trigonal NbVI6 (P-31m, no. 162), neutral I self-interstitial (I_i), 24-atom cell
functional: PBEsol+DMFT
largest lasting moment of a d shell in the paramagnet: 2.874 μB
largest instantaneous moment of a d shell: 3.086 μB

cubic NbCo7 (Fm-3m, no. 225), Ta replacing Nb (Ta_Nb), 1 in 4
functional: PBEsol+DMFT
largest lasting moment of a d shell in the paramagnet: 0.746 μB
largest instantaneous moment of a d shell: 1.735 μB

(110)-oriented L21 TiFe2Ga surface, 6.1 Å film
functional: PBEsol+DMFT
largest lasting moment of a d shell in the paramagnet: 1.133 μB
largest instantaneous moment of a d shell: 2.056 μB
mass enhancement of the quasiparticles: 2.207

orthorhombic MgRhSi2 (Cmcm, no. 63)
functional: PBEsol+DMFT
largest lasting moment of a d shell in the paramagnet: 0.010 μB
largest instantaneous moment of a d shell: 1.094 μB
mass enhancement of the quasiparticles: 1.020

trigonal Fe2Co3 (P3m1, no. 156)
functional: PBEsol+DMFT
largest lasting moment of a d shell in the paramagnet: 1.180 μB
largest instantaneous moment of a d shell: 2.144 μB

tetragonal TiMnAl2 (P4/mmm, no. 123), neutral vacancy on the Ti sublattice (V_Ti), 32-atom cell
functional: PBEsol+DMFT
largest lasting moment of a d shell in the paramagnet: 2.788 μB
largest instantaneous moment of a d shell: 3.115 μB

monoclinic MoF5 (C2/c, no. 15)
functional: PBEsol+DMFT
largest lasting moment of a d shell in the paramagnet: 0.913 μB
largest instantaneous moment of a d shell: 1.505 μB

rhombohedral La2MnIr3 (R-3m, no. 166), neutral vacancy on the Mn sublattice (V_Mn), 24-atom cell
functional: PBEsol+DMFT
largest lasting moment of a d shell in the paramagnet: 3.313 μB
largest instantaneous moment of a d shell: 3.544 μB